W₃Ni (Pm-3n) by PET-OMat-S (machine-learned potential) → compression modulus 277 GPa